{"compound": "a free-standing (001) film of 6 cation layers cut from polar orthorhombic (Pca21) HfO2", "system": "polar axis c, 1×2 cell, with 2 × (OH⁻ added on the positive face and H⁺ added on the negative face), doped with 2 Sc for Hf and 1 O vacancy per 52 Å² cell, dopants in the outermost cation layer at the polarization's negative face", "method": "LDA on r²SCAN+rVV10 geometries", "remark": "the same calculation in r2SCAN+rVV10 missed its lab check", "segregation energy from the film's middle (negative if favorable) [eV per Sc]": -0.485}